Calculated properties

We ran rev-vdW-DF2//r2SCAN+rVV10 on the etch step *Pd + *Cl → PdCl(g) (the Pd is an adatom, and takes Cl from the terrace) on Pd(111) at a terrace loading of 1.0 Cl/nm² (cell area 1.05 nm²) (remark: not checked against measurements; its electronic state is in doubt) and found that its reaction energy (to the adsorbed products, before desorption) is 0.02 eV and its reaction energy (to the adsorbed product in its lowest form found) is -0.12 eV.